crystal, case, functional, remark, axial ⁶¹Ni hyperfine coupling b (A∥ = a + 2b) [MHz]
elemental silicon-I, "Ni_Si center, charge -2, spin 1, about C3v symmetry, nucleus: Ni with 4 Si at 2.25 to 2.26 Å, part of the defect and with the most spin", DFT-HSE06, "transition-metal guests' couplings missed their lab check; the orbital term is left out, and may be large", 12.7